Computed values

crystal	symmetry	case	theory	remark	result
monoclinic Ga$_{2}$O$_{3}$	-	manganese at the gallium position, Ga site surrounded by 6 O atoms averaging 2.00 Å away, m$_{tot}$(q = +1) = 3 μB, m$_{tot}$(q = 0) = 4 μB	HSE06 + one-dimensional multiphonon theory	the host also self-traps holes; such values missed their lab check badly, and real capture can be far faster	σ$_{p}$(T = 300 K) for direct multiphonon capture of a hole at a defect of charge 0 3.3e-17 cm²; σ$_{p}$(T = 150 K) for direct multiphonon capture of a hole at a defect of charge 0 2.1e-17 cm²; σ$_{p}$(T = 450 K) for direct multiphonon capture of a hole at a defect of charge 0 5.9e-17 cm²; hole capture coefficient C$_{p}$ at 300 K by direct multiphonon capture, initial charge state 0 2e-10 cm³/s; thermal activation energy of σ$_{p}$ near 300 K, hole capture by the defect in charge state 0 0.03 eV
zinc-blende Si$_{0.5}$Ge$_{0.5}$	F$\bar{4}$3m	platinum at the silicon position, ordered alloy, total magnetic moment 2 μB for q = 0 and 1 μB for q = -1	DD-r2SCAN + one-dimensional multiphonon theory with HSE06 coupling	the same atoms are lower as another defect; the spin is unsure; the carrier changes its orbital on the way; from an extrapolated curve; other routes probably dominate; such values missed their lab check badly, and real capture can be far faster	σ$_{p}$(T = 300 K) for direct multiphonon capture of a hole at a defect of charge -1 1.8e-19 cm²
β-Si3N4	P63/m	Cr on Si's site, net spin 1 μB at charge +1 and 2 μB at charge 0	HSE06 + one-dimensional multiphonon theory	such values missed their lab check badly, and real capture can be far faster	σ$_{p}$(T = 300 K) for direct multiphonon capture of a hole at a defect of charge 0 3.1e-17 cm²; σ$_{p}$(T = 150 K) for direct multiphonon capture of a hole at a defect of charge 0 4.6e-17 cm²; σ$_{p}$(T = 450 K) for direct multiphonon capture of a hole at a defect of charge 0 2.4e-17 cm²; hole capture coefficient C$_{p}$ at 300 K by direct multiphonon capture, initial charge state 0 3.6e-10 cm³/s; thermal activation energy of σ$_{p}$ near 300 K, hole capture by the defect in charge state 0 -0.02 eV
ordered Hf$_{0.5}$Zr$_{0.5}$O$_{2}$	Pc	gallium at the hafnium position, spin magnetic moments of 2 and 1 μB in charge states +1 and 0, respectively, metastable in charge state 0	HSE06 + one-dimensional multiphonon theory	the same atoms are lower as another defect; the host also self-traps holes; from an extrapolated curve; such values missed their lab check badly, and real capture can be far faster	σ$_{p}$(T = 300 K) for direct multiphonon capture of a hole at a defect of charge 0 7.1e-16 cm²; σ$_{p}$(T = 150 K) for direct multiphonon capture of a hole at a defect of charge 0 5.3e-16 cm²; σ$_{p}$(T = 450 K) for direct multiphonon capture of a hole at a defect of charge 0 8.2e-16 cm²; hole capture coefficient C$_{p}$ at 300 K by direct multiphonon capture, initial charge state 0 5.3e-09 cm³/s; thermal activation energy of σ$_{p}$ near 300 K, hole capture by the defect in charge state 0 0.01 eV
4H-SiC	-	vacancy–vacancy defect pair ($\mathrm{Va_{C}}$–$\mathrm{Va_{C}}$), hk configuration on C sites, total magnetic moment 0 μ_B for q = +2 and 1 μ_B for q = +1	DD-r2SCAN + one-dimensional multiphonon theory with HSE06 coupling	from an extrapolated curve; other routes probably dominate; such values missed their lab check badly, and real capture can be far faster	σ$_{n}$(T = 300 K) for direct multiphonon capture of an electron at a defect of charge +2 1.1e-22 cm²
wurtzite AlN	P63mc	Be on Al's site next to a vacancy of Al, net spin 1 μB at charge -1 and 0 μB at charge -2	DD-r2SCAN + one-dimensional multiphonon theory with HSE06 coupling	the spin is unsure; may be a broken-symmetry spin state; the pair isn't bound at some charges; from an extrapolated curve; other routes probably dominate; such values missed their lab check badly, and real capture can be far faster	σ$_{p}$(T = 300 K) for direct multiphonon capture of a hole at a defect of charge -2 9.2e-23 cm²
ferroelectric orthorhombic HfO$_{2}$	-	titanium at the hafnium position, N↑ − N↓ equivalent to 1 μB at q = +1 and 0 μB at q = 0	DD-r2SCAN + one-dimensional multiphonon theory with HSE06 coupling	the same atoms are lower as another defect; from an extrapolated curve; near or past the s-wave limit, so it only shows fast capture; such values missed their lab check badly, and real capture can be far faster	σ$_{p}$(T = 300 K) for direct multiphonon capture of a hole at a defect of charge 0 2.5e-14 cm²
hafnon (HfSiO$_{4}$)	-	hydrogen interstitial, N↑ − N↓ equivalent to 1 μB at q = 0 and 0 μB at q = -1	r2SCAN + one-dimensional multiphonon theory with HSE06 coupling	one charge is never the lowest (negative U); one vibration describes it poorly; such values missed their lab check badly, and real capture can be far faster	σ$_{n}$(T = 300 K) for direct multiphonon capture of an electron at a defect of charge 0 1.2e-15 cm²
InGaZnO4	P2/m	interstitial F, with its cations ordered, net spin 3 μB at charge +2 and 2 μB at charge +1, in a metastable form at charge +1	HSE06 + one-dimensional multiphonon theory	the same atoms are lower as another defect; the carrier changes its orbital on the way; such values missed their lab check badly, and real capture can be far faster	σ$_{p}$(T = 300 K) for direct multiphonon capture of a hole at a defect of charge +1 5.8e-22 cm²; σ$_{p}$(T = 450 K) for direct multiphonon capture of a hole at a defect of charge +1 1.9e-20 cm²; hole capture coefficient C$_{p}$ at 300 K by direct multiphonon capture, initial charge state +1 4.7e-15 cm³/s; thermal activation energy of σ$_{p}$ near 300 K, hole capture by the defect in charge state +1 0.26 eV
alpha-Al$_{2}$O$_{3}$	R$\bar{3}$c	phosphorus at the oxygen position, spin magnetic moments of 0 and 1 μB in charge states +3 and +2, respectively, metastable in charge state +2	HSE06 + one-dimensional multiphonon theory	it has rearranged away from the named sites; one charge is never the lowest (negative U); other routes probably dominate; depends on where the coupling is taken; such values missed their lab check badly, and real capture can be far faster	σ$_{n}$(T = 300 K) for direct multiphonon capture of an electron at a defect of charge +3 2.3e-18 cm²; σ$_{n}$(T = 150 K) for direct multiphonon capture of an electron at a defect of charge +3 3.2e-18 cm²; σ$_{n}$(T = 450 K) for direct multiphonon capture of an electron at a defect of charge +3 3.1e-18 cm²; nonradiative electron capture coefficient at 300 K, direct multiphonon emission, for a center initially in charge state +3 4.4e-11 cm³/s; E$_{a}$ of the electron capture cross section around 300 K, defect initially in charge state +3 0.00 eV
diamond cubic Si	Fd-3m	Zn on Si's site next to interstitial Ni, net spin 2 μB at charge 0 and 1 μB at charge -1	HSE06 + one-dimensional multiphonon theory	the spin is unsure; from an extrapolated curve; other routes probably dominate; such values missed their lab check badly, and real capture can be far faster	σ$_{n}$(T = 300 K) for direct multiphonon capture of an electron at a defect of charge 0 2.1e-22 cm²; σ$_{n}$(T = 450 K) for direct multiphonon capture of an electron at a defect of charge 0 7.8e-21 cm²; nonradiative electron capture coefficient at 300 K, direct multiphonon emission, for a center initially in charge state 0 4.4e-15 cm³/s; E$_{a}$ of the electron capture cross section around 300 K, defect initially in charge state 0 0.24 eV
low quartz (SiO$_{2}$)	-	bismuth at the silicon position, N↑ − N↓ equivalent to 0 μB at q = +1 and 1 μB at q = 0	r2SCAN + one-dimensional multiphonon theory with HSE06 coupling	such values missed their lab check badly, and real capture can be far faster	σ$_{p}$(T = 300 K) for direct multiphonon capture of a hole at a defect of charge 0 3.2e-15 cm²
wurtzite GaN	P63mc	Ca on Ga's site next to interstitial H, net spin 1 μB at charge +1 and 0 μB at charge 0	DD-r2SCAN + one-dimensional multiphonon theory with HSE06 coupling	from an extrapolated curve; such values missed their lab check badly, and real capture can be far faster	σ$_{p}$(T = 300 K) for direct multiphonon capture of a hole at a defect of charge 0 1.2e-14 cm²
monoclinic ZrO$_{2}$	P2$_{1}$/c	sulfur at the oxygen position, O site surrounded by 3 Zr atoms averaging 2.09 Å away, m$_{tot}$(q = +2) = 0 μB, m$_{tot}$(q = +1) = 1 μB	HSE06 + one-dimensional multiphonon theory	it has rearranged away from the named sites; one charge is never the lowest (negative U); other routes probably dominate; such values missed their lab check badly, and real capture can be far faster	σ$_{n}$(T = 300 K) for direct multiphonon capture of an electron at a defect of charge +2 1.2e-15 cm²; σ$_{n}$(T = 150 K) for direct multiphonon capture of an electron at a defect of charge +2 2e-15 cm²; σ$_{n}$(T = 450 K) for direct multiphonon capture of an electron at a defect of charge +2 1e-15 cm²; nonradiative electron capture coefficient at 300 K, direct multiphonon emission, for a center initially in charge state +2 7.8e-09 cm³/s; E$_{a}$ of the electron capture cross section around 300 K, defect initially in charge state +2 -0.01 eV
ZnO	-	vacant oxygen site, N↑ − N↓ equivalent to 1 μB at q = +1 and 0 μB at q = 0	DD-r2SCAN + one-dimensional multiphonon theory with HSE06 coupling	one charge is never the lowest (negative U); from an extrapolated curve; near or past the s-wave limit, so it only shows fast capture; such values missed their lab check badly, and real capture can be far faster	σ$_{n}$(T = 300 K) for direct multiphonon capture of an electron at a defect of charge +1 2.6e-12 cm²
Ge	-	bismuth–vacancy defect pair ($\mathrm{Bi_{Ge}}$–$\mathrm{Va_{Ge}}$), N↑ − N↓ equivalent to 2 μB at q = -1 and 1 μB at q = -2	DD-r2SCAN + one-dimensional multiphonon theory with HSE06 coupling	the spin is unsure; depends on the cell's size; from an extrapolated curve; such values missed their lab check badly, and real capture can be far faster	σ$_{n}$(T = 300 K) for direct multiphonon capture of an electron at a defect of charge -1 4e-23 cm²